Task: estimate the HSE06 hybrid DFT result for an O vacancy holding one H (charge 0; as H on metal; the missing O was bonded to 3 In; nearest metals In at 2.1 Å, In at 2.2 Å, In at 2.8 Å, In at 2.9 Å and In at 3.5 Å) in indium zinc oxide (amorphous, 2 In per 1 Zn) (remark: not checked against measurements; a learned potential made the glass; the structure isn't a minimum in HSE06; a separate and much higher structure than the next lower charge's).
Answer: energy relative to the average of the two neighboring charge states (positive if this form is never stable) 2.40 eV

Task: estimate the HSE06 hybrid DFT result for an O vacancy (charge +1; the missing O was bonded to 4 In; nearest metals In at 2.2 Å, In at 2.2 Å, In at 2.3 Å, In at 2.3 Å and Ga at 3.8 Å) in a-In–Ga–Zn–O with cation ratio In:Ga:Zn = 3:1:1 (remark: not checked against measurements; a learned potential made the glass; it may ionize in a larger cell).
Answer: energy relative to the average of the two neighboring charge states (positive if this form is never stable) 1.01 eV